Calculated properties

Within DFT (r2SCAN), Zr2Zn2InGa (P-6m2) is found to have an ε$_{2}$ at 0.5 eV excluding the intraband (Drude) term of 35, an ε$_{2}$ at 0.75 eV excluding the intraband (Drude) term of 26, an ε$_{2}$ at 1 eV excluding the intraband (Drude) term of 28, an ε$_{2}$ at 1.25 eV excluding the intraband (Drude) term of 26, an ε$_{2}$ at 1.5 eV excluding the intraband (Drude) term of 21 and an ε$_{2}$ at 2 eV excluding the intraband (Drude) term of 18. Ru$_{3}$CoMn$_{4}$ (P4/mmm) was studied in DFT (r2SCAN), where its ε$_{2}$ at 0.5 eV excluding the intraband (Drude) term equals 91, its ε$_{2}$ at 0.75 eV excluding the intraband (Drude) term equals 58, its ε$_{2}$ at 1 eV excluding the intraband (Drude) term equals 47, its ε$_{2}$ at 1.25 eV excluding the intraband (Drude) term equals 35, its ε$_{2}$ at 1.5 eV excluding the intraband (Drude) term equals 27 and its ε$_{2}$ at 2 eV excluding the intraband (Drude) term equals 24. Within DFT (r2SCAN), NiWP$_{8}$ (P-31c) is found to have an ε$_{2}$ at 3 eV excluding the intraband (Drude) term of 18 and an ε$_{2}$ at 5 eV excluding the intraband (Drude) term of 17. Within DFT (r2SCAN), ZnAgCa$_{2}$ (P4/mmm) is found to have an ε$_{2}$ at 0.5 eV excluding the intraband (Drude) term of 20, an ε$_{2}$ at 0.75 eV excluding the intraband (Drude) term of 11, an ε$_{2}$ at 1 eV excluding the intraband (Drude) term of 6.4, an ε$_{2}$ at 1.25 eV excluding the intraband (Drude) term of 2.2, an ε$_{2}$ at 1.5 eV excluding the intraband (Drude) term of 1.3 and an ε$_{2}$ at 2 eV excluding the intraband (Drude) term of 5.6. Ir$_{4}$Hf$_{3}$Sc (Pmmm) was studied in DFT (r2SCAN), where its ε$_{2}$ at 0.5 eV excluding the intraband (Drude) term equals 33, its ε$_{2}$ at 0.75 eV excluding the intraband (Drude) term equals 27, its ε$_{2}$ at 1 eV excluding the intraband (Drude) term equals 21, its ε$_{2}$ at 1.25 eV excluding the intraband (Drude) term equals 18, its ε$_{2}$ at 1.5 eV excluding the intraband (Drude) term equals 17 and its ε$_{2}$ at 2 eV excluding the intraband (Drude) term equals 20. Within DFT (r2SCAN), Bi$_{2}$NiMg$_{4}$ (I4/mcm) is found to have an ε$_{2}$ at 3 eV excluding the intraband (Drude) term of 13 and an ε$_{2}$ at 5 eV excluding the intraband (Drude) term of 5.4. AuLa$_{4}$C (C2/c) was studied in DFT (r2SCAN), where its ε$_{2}$ at 3 eV excluding the intraband (Drude) term equals 8.7 and its ε$_{2}$ at 5 eV excluding the intraband (Drude) term equals 6.1. Within DFT (r2SCAN), IrCaSr$_{2}$ (Pnma) is found to have an ε$_{2}$ at 0.5 eV excluding the intraband (Drude) term of 42, an ε$_{2}$ at 0.75 eV excluding the intraband (Drude) term of 21, an ε$_{2}$ at 1 eV excluding the intraband (Drude) term of 21, an ε$_{2}$ at 1.25 eV excluding the intraband (Drude) term of 21, an ε$_{2}$ at 1.5 eV excluding the intraband (Drude) term of 14 and an ε$_{2}$ at 2 eV excluding the intraband (Drude) term of 14. MgZrCu2 (Fm-3m) was studied in DFT (r2SCAN), where its ε$_{2}$ at 3 eV excluding the intraband (Drude) term equals 8.9 and its ε$_{2}$ at 5 eV excluding the intraband (Drude) term equals 12. Within DFT (r2SCAN), PtSrSi$_{2}$ (R-3m) is found to have an ε$_{2}$ at 3 eV excluding the intraband (Drude) term of 5.9 and an ε$_{2}$ at 5 eV excluding the intraband (Drude) term of 8.4. Within DFT (r2SCAN), Zn$_{9}$Cu$_{2}$La (I4$_{1}$/amd) is found to have an ε$_{2}$ at 0.5 eV excluding the intraband (Drude) term of 73, an ε$_{2}$ at 0.75 eV excluding the intraband (Drude) term of 52, an ε$_{2}$ at 1 eV excluding the intraband (Drude) term of 50, an ε$_{2}$ at 1.25 eV excluding the intraband (Drude) term of 47, an ε$_{2}$ at 1.5 eV excluding the intraband (Drude) term of 41 and an ε$_{2}$ at 2 eV excluding the intraband (Drude) term of 31. CoMoW (Fddd) was studied in DFT (r2SCAN), where its ε$_{2}$ at 0.5 eV excluding the intraband (Drude) term equals 90, its ε$_{2}$ at 0.75 eV excluding the intraband (Drude) term equals 68, its ε$_{2}$ at 1 eV excluding the intraband (Drude) term equals 54, its ε$_{2}$ at 1.25 eV excluding the intraband (Drude) term equals 43, its ε$_{2}$ at 1.5 eV excluding the intraband (Drude) term equals 40 and its ε$_{2}$ at 2 eV excluding the intraband (Drude) term equals 38.